Computed values

Q: What does r2SCAN give for intermetallic YScAg$_2$ (P4/mmm)?
A: The yttrium 4d density of states at the Fermi energy per eV per yttrium atom is 0.76, the scandium 3d density of states at the Fermi energy per eV per scandium atom is 0.93 and the silver 4d density of states at the Fermi energy per eV per silver atom is 0.057.

Q: What does r2SCAN give for TiPt$_6$Sb (titanium platinum antimonide) (P4/mmm)?
A: The titanium 3d density of states at the Fermi energy per eV per titanium atom is 1.00, the platinum 5d density of states at the Fermi energy per eV per platinum atom is 0.51, the antimony 5s density of states at the Fermi energy per eV per antimony atom is 0.032 and the antimony 5p density of states at the Fermi energy per eV per antimony atom is 0.85.